First-principles data

wurtzite gallium nitride in P63mc, #186, substitutional Tc impurity at the Ga site, q = +1, S = 1/2, approximate Cs symmetry by DD-PBE0 on HSE06 geometries => spin population summed over all Ga atoms 0.07 electrons, spin population summed over all N atoms 0.16 electrons, spin population summed over all Tc atoms 0.77 electrons